{"compound": "Mn₄CoAl₅", "space_group": "P4/mmm", "system": "+1% (001) biaxial strain", "method": "PET-OMat-S (machine-learned potential)", "atomic volume [Å3/atom]": 13.0}
{"compound": "AlB2", "space_group": "P6/mmm", "system": "-2% uniaxial strain along [1-100]", "method": "GW (G0W0 from PBEsol)", "near-Fermi-level density of states (DOS, window half-width ≈ 0.2 eV) [states/eV per atom]": 0.118}